Crystal & Case & Functional & Remark & Defect-induced increase in the s-electron population of the atom's sphere \\
\hline
low-density a-InGaZnO4 model with ρ = 5.24 g·cm⁻³ & Ga atom (with a share of the trapped electrons; neighbours O at 1.84, 1.88 and 1.89 Å; nearest metal Zn at 2.56 Å; 1.67 Å from the defect) at an O vacancy holding one H (charge -1; as H on metal; the missing O was bonded to 1 Ga and 2 Zn; nearest metals Zn at 1.3 Å, Zn at 1.6 Å, Ga at 1.7 Å, In at 3.1 Å and Zn at 3.5 Å) & r2SCAN meta-GGA & a learned potential made the glass; metals trap two of the electrons, and in HSE06 such forms are almost never as stable as charge +1 & 0.06 \\